Calculated properties

- KAu3S2 in P-3m1: SevenNet-0 (machine-learned potential) stiffness matrix element C44 3.85 GPa, Poisson's ratio (Voigt–Reuss–Hill average) 0.411, isotropic aggregate VP 1.449 km s⁻¹, polycrystalline transverse sound velocity 0.564 km s⁻¹, Debye temperature from elastic constants 61.48 K
- AuSnAs in R3m: PET-OMat-S (machine-learned potential) stiffness matrix element C44 8.65 GPa, Poisson's ratio (Voigt–Reuss–Hill average) 0.310